At the DFT (r2SCAN) level, V9Mo in Cmmm (remark: the magnetic order is undecided) shows a magnetic moment per atom of 0.00 μ_B/atom. According to DFT (r2SCAN), Hg5I2 in C2/m has a magnetic moment per atom of 0.00 μ_B/atom. According to DFT (r2SCAN), AuZn5 in P-62m has a magnetic moment per atom of 0.00 μ_B/atom. According to rev-vdW-DF2, SrSn2Br6 in C2/m has a magnetic moment per atom of 0.00 μ_B/atom. According to r2SCAN+rVV10, HgBeSe2 in Pna21 has a magnetic moment per atom of 0.00 μ_B/atom. According to DFT (r2SCAN), Au2SnF8 in P-1 has a magnetic moment per atom of 0.00 μ_B/atom. At the r2SCAN+U level, NiHfF6 in R-3 shows a magnetic moment per atom of 0.00 μ_B/atom. According to r2SCAN+U+rVV10, Zr2WO6 in C2/m has a magnetic moment per atom of 0.00 μ_B/atom. According to r2SCAN+rVV10, KGaTe2 in Fdd2 has a magnetic moment per atom of 0.00 μ_B/atom. At the r2SCAN+U+rVV10 level, Ni3Fe2(SeO3)6·2H2O in P-1 shows a magnetic moment per atom of 0.00 μ_B/atom. At the DFT (r2SCAN) level, V2Cr3Si3 in Ibam shows a magnetic moment per atom of 0.00 μ_B/atom. At the DFT (r2SCAN) level, ZrVAl in I4/mmm shows a magnetic moment per atom of 0.00 μ_B/atom. At the DFT (r2SCAN) level, NiIn7V8O32 in C2/m (remark: the magnetic order is undecided) shows a magnetic moment per atom of 0.06 μ_B/atom. According to r2SCAN+rVV10, La2Te5 in Cmcm has a magnetic moment per atom of 0.00 μ_B/atom. At the DFT (r2SCAN) level, BaCd11 in I4_1/amd shows a magnetic moment per atom of 0.00 μ_B/atom. At the r2SCAN+rVV10 level, Na3GdI3Br3 in R3 (remark: the magnetic order is undecided) shows a magnetic moment per atom of 0.70 μ_B/atom. According to DFT (r2SCAN), Zr2SiSb3 in P-4m2 has a magnetic moment per atom of 0.00 μ_B/atom. According to DFT (r2SCAN), BiTiNbO6 in Pna2_1 has a magnetic moment per atom of 0.00 μ_B/atom. At the DFT (r2SCAN) level, LiLaAuGe2 in I-4m2 shows a magnetic moment per atom of 0.00 μ_B/atom. According to r2SCAN+rVV10, KAgSn in Pnma has a magnetic moment per atom of 0.00 μ_B/atom. According to r2SCANh, ordered Ga0.75Al0.25P in I-42m has a magnetic moment per atom of 0.00 μ_B/atom. According to DFT (LDA), cation-ordered wurtzite Zn3WN4 has a magnetic moment per atom of 0.00 μ_B/atom. At the DFT (r2SCAN) level, AuO in C2/m shows a magnetic moment per atom of 0.00 μ_B/atom. At the DFT (r2SCAN) level, Fe2NiB in Pnma shows a magnetic moment per atom of 1.30 μ_B/atom. At the DFT (r2SCAN) level, FeNi12Ge3 in Im-3m shows a magnetic moment per atom of 0.43 μ_B/atom. According to DFT (r2SCAN), La3Pd2Cu9 in Immm has a magnetic moment per atom of 0.00 μ_B/atom. At the DFT (r2SCAN) level, Sr7PbRh8Te8O48 in P1 (remark: the magnetic order is undecided) shows a magnetic moment per atom of 0.03 μ_B/atom. At the DFT (r2SCAN) level, Ge3SiO8 in P3221 shows a magnetic moment per atom of 0.00 μ_B/atom. According to hybrid DFT (HSE06), Sc2SeS2 in Immm has a magnetic moment per atom of 0.00 μ_B/atom. According to DFT (r2SCAN), Ta2Cu in I4/mmm has a magnetic moment per atom of 0.00 μ_B/atom. At the DFT (r2SCAN) level, LaRu4Ge6 in I-42m shows a magnetic moment per atom of 0.00 μ_B/atom. At the DFT (r2SCAN) level, CaCO3 (calcium carbonate) in P-1 shows a magnetic moment per atom of 0.00 μ_B/atom.